DFT results

Within RPBE//rev-vdW-DF2, C2H5 adsorbed on the (111) surface of rhodium precovered with 1.3 hfac per nm² (1.57 nm² cell, hfac: hexafluoroacetylacetonate) (remark: the same calculation in rev-vdW-DF2 missed its lab check on clean surfaces) is found to have a formation energy (reference species: CH4(g), H2(g)) of 1.70 eV.
Within r2SCAN+rVV10, one N2 molecule in amorphous GeSe2 network (single-cell bottleneck, center-to-nearest-atom distance 2.51 Å in the pristine glass, closest approach 2.97 Å between N and Se) (remark: a learned potential made the glass) is found to have a hop distance over the barrier of 5.1 Å, a maximum net host-atom displacement Δr_max for the jump of 1.0 Å, a single-hop migration barrier from the shallower site (coarser settings) of 0.18 eV and an energy barrier for that single jump from its lower-energy side at coarser settings of 0.85 eV.
An O atom (of a hydroxyl; neighbours Ga at 1.89 Å (which has 4 O), Ga at 1.91 Å (5 O); H at 0.972 Å; 0.97 Å from the defect) at interstitial H (charge -1; as a hydroxyl; nearest metals Ga at 2.5 Å, Ga at 2.6 Å, Ga at 2.8 Å, Ga at 3.0 Å and Ga at 3.2 Å) in In-Ga-O in the amorphous phase (In:Ga at. ratio 1:5) was studied in r2SCAN ΔSCF (remark: a learned potential made the glass; metals trap two of the electrons, and in HSE06 such forms are almost never as stable as charge +1; includes a lasting rearrangement of the glass; without the cell's charged background, about 0.2 eV higher per unit of positive charge), where its O 1s binding energy relative to the average for oxygen in the defect-free film equals 1.94 eV.
The band of the bend of OH bonded to Si (mixed with the Si-O stretch of OH bonded to Si; one mode per cell) at the reacting site before the step O-Hf(OMe)3* → O-HfH(OMe)2* + H2C=O (earlier: Hf(OMe)4 monomer binds at O-H and loses OMe as MeOH) on α-cristobalite SiO2(101) with 4.9 single silanols per nm² (1.6 nm² cell) was studied in r2SCAN+rVV10, where its contrib. of named motion to band equals 49 %.
A C atom (in C2H6Ga; bonded to 3 H and Ga; one of 2 alike) of the adsorbed product of the step O-H* + GaMe3 → O-GaMe2* + CH4 on hydroxylated monoclinic ZrO2(-111), with 4.5 bridging OH per nm² (coverage 0.75 per nm²) was studied in PBEsol ΔSCF on r2SCAN+rVV10 geometries (remark: its lab check passed, but had no case like this; the product may have lower forms), where its binding energy Eb of the carbon 1s level with respect to the vacuum level of the surface without adsorbates (calibrated to one measured line) equals 288.46 eV.
The reaction Al-O + H2 → Al-H + H-O of one molecule with one Al-O bond in amorphous HfAl2O5 network (attack at Al 4-fold coordinated by O, leaving O 3-fold coordinated by Al at 116° and 125° to the reacting bond, one 1.73 Å bond chosen for low product energy) was studied in r2SCAN+rVV10 (remark: a learned potential made the glass), where its zero-point shift in the energy of the molecular precursor state at the bond (free gas and empty glass as reference) equals 0.15 eV.
Ni on Al's site in α-Al2O3 [R-3c] (charge -2, spin 1/2, about C1 symmetry, nucleus: Ni with 4 O at 1.97 to 2.24 Å, part of the defect and with the most spin) was studied in HSE06, where its ∫(ρ↑ − ρ↓) dV over the atom's Voronoi cell equals 0.946 electrons, its local s-channel spin population (PAW-sphere projection) equals 0.005 electrons, its Np↑ − Np↓ in the atom's PAW sphere equals 0.004 electrons and its atomic d spin population ρd (PAW sphere) equals 0.931 electrons.
an extra K atom in amorphous Cu50Ta50 (relaxed from the largest voids, mean over sites) was studied in PBEsol on r2SCAN geometries (remark: not checked against measurements; a learned potential made the glass), where its solution energy with respect to elemental bulk K equals 4.24 eV and its dissolution energy at the saddle point of the lowest-barrier hop, relative to bulk K equals 5.67 eV.